Simulation summary

PBEsol predicts that Cd3Hg3S5Se in P3m1 has a theoretical occupied-unoccupied gap of 0.000 eV.
PBE+D3 predicts that ordered In0.5Ga0.5Se0.75Te0.25 in P3m1, trigonal has a theoretical occupied-unoccupied gap of 0.000 eV.
SCAN gives P substituting for Se (site 3 of 6) in BiSb3Se6 in R3m (4.17% P) a theoretical occupied-unoccupied gap of 0.000 eV.
PBE predicts that the point defect C_Si (next to 3 Si and 1 Sn) in ordered Sn0.125Si0.875 in P-43m, cubic (site fraction 1/28) has a theoretical occupied-unoccupied gap of 0.157 eV and a theoretical largest spacing between adjacent energy levels near the Fermi level of 0.207 eV.